{"formula": "SiTi", "sg": "Pnma, no. 62", "case": "self-supporting film (orientation (001), thickness 0.5 nm), 8 atomic planes, Si/Ti termination top and bottom, bulk-truncated distance to the next Si/Ti layer 1.13 Å, 300 K, I ∥ [100]", "xc": "PBEsol on rescaled r2SCAN geometries", "remark": "not checked against measurements", "ballistic conductance per unit width at E − EF = -0.2 eV [G₀/nm]": 2.01, "ballistic conductance per unit width at E − EF = -0.1 eV [G₀/nm]": 2.07, "ballistic conductance per unit width at E − EF = +0.1 eV [G₀/nm]": 2.95, "ballistic conductance per unit width at E − EF = +0.2 eV [G₀/nm]": 2.77}
{"formula": "dissociative electron attachment to gas-phase MnOCl₂ yielding MnOCl⁻ + Cl", "xc": "r2SCAN-D4//ωB97X-D3(BJ)", "remark": "not checked against measurements; the double hybrid and the other functionals disagree", "thermodynamic threshold energy at 0 K [eV]": 0.84}
{"formula": "gas-phase dissociative electron attachment e⁻ + VO(OiPr)2 → VO(OiPr) + OiPr⁻", "xc": "r2SCAN-D4//ωB97X-D3(BJ)", "remark": "not checked against measurements", "thermodynamic threshold energy at 0 K [eV]": 3.05}
{"formula": "clean Mo(110) surface", "case": "triethylaluminium adsorbed on a full inhibitor layer of butanethiol (bound by BuSH → C4H9S* + ½ H2; 5.9 per nm²), 1.54 nm² slab cell, gas phase at 10 Pa", "xc": "transition-state theory on rev-vdW-DF2//r2SCAN+rVV10", "remark": "not checked against measurements; with estimated vibrations", "common logarithm of the fraction of sites occupied by the intact molecule at equilibrium at 250 °C, disregarding reactions": -9.6}
{"formula": "loss of one Cl atom from adsorbed Al(C₂H₅)Cl₂ to the Al/Rh-terminated RhAl(110) surface, leaving Al(C₂H₅)Cl* and Cl*", "xc": "harmonic transition-state theory on rev-vdW-DF2", "remark": "this method missed its lab check on barriers", "log10(k1/s⁻¹), forward step, T = 200 °C": 11.5, "log10(k1/s⁻¹), forward step, T = 300 °C": 11.7, "log10(k1/s⁻¹), forward step, T = 400 °C": 11.9, "log10 of the site-normalized backward rate constant in s⁻¹ at unit coverages, 300 °C": 11.4, "log10 of the probability of reaction per surface impingement from the gas at 300 °C": 0.0}
{"formula": "oxygen vacancy near the a-Al₂O₃/a-SiO₂ interface", "case": "5.2 Å into the amorphous Al2O3 from interface 1, total charge +1, reaction: H in the O vacancy → the vacancy + H on a nearby anion", "xc": "HSE06 + transition-state theory with a kT/h prefactor", "remark": "one path at one site in one model; the products have a lower arrangement; not checked against measurements", "log10 kr (s⁻¹, ZPE-corrected, T = 125 °C)": 8.6, "log10 kr (s⁻¹, ZPE-corrected, T = 400 °C)": 10.6}
{"formula": "cleavage of the Si–Ge bond by aqueous HF₂⁻ in the SiH(GeH₃)(OH)-GeH₃ cluster model of SiGe", "case": "with 3 extra explicit water molecules and 1 M etchant, via an associative route", "xc": "ωB97M-V/C-PCM//B3LYP-D4", "remark": "this method missed its lab check; the change with temperature is unreliable; a lower path may exist; ωB97M-V's barriers for Ge and SiGe are far above those from measured etch rates", "base-10 logarithm of the per-bond Eyring rate in s⁻¹ at 80 °C and an etchant concentration of 1 mol L⁻¹": 3.6}
{"formula": "gas-phase dissociation InMe2Cl⁻ → InMe2⁻ + Cl", "xc": "ωB97M-V//ωB97X-D3(BJ)", "remark": "not checked against measurements", "energy change on dissociation at 0 K [eV]": 3.95}
{"formula": "OZn", "case": "calcium incorporated on the zinc sublattice", "xc": "hybrid DFT (HSE06)", "only stable charge state [e]": 0.00}
{"formula": "Si–N bond cleavage in SiH(NH₂)₂–NHSiH₃ (cluster model of H-rich nitride or polysilazane) by HF in aqueous solution", "case": "with 3 extra explicit water molecules and 1 M etchant, via an associative route", "xc": "ωB97M-V/C-PCM//B3LYP-D4", "remark": "this method missed its lab check", "ΔG of the reactant complex vs. separated reactants (25 °C) [kJ/mol]": 17.7, "activation free energy from the separated reactants to the first transition state (Si–F bond formation) at 25 °C [kJ/mol]": 22.0, "free energy of intermediate 1 (adduct) at 25 °C with respect to the separated reactants [kJ/mol]": -46.0, "relative Gibbs energy of the adduct INT2 (25 °C, separated reactants as zero) [kJ/mol]": 4.3, "G(TS3) − ΣG(isolated reactants) for Si–O bond making with H transfer at 25 °C [kJ/mol]": 22.1, "Gibbs energy of the third reaction intermediate (adduct) minus the summed Gibbs energies of the individual reactants at 25 °C [kJ/mol]": -53.9}
{"formula": "Al₅W", "sg": "P6₃22, no. 182", "case": "nitrogen at an interstitial site", "xc": "DFT (r2SCAN)", "Ω_rel (supercell size: 216 sites) [Å^3]": 7.8, "distance from the point-defect atom to the closest aluminum atom [Å]": 1.84}
{"formula": "gas-phase SiH₃(NC₄H₈) fragmentation yielding SiH₃ and NC₄H₈", "case": "ligand: pyrrolidino", "xc": "CCSD(T)//ωB97X-D3(BJ)", "remark": "not checked against measurements", "D_0 [eV]": 3.80}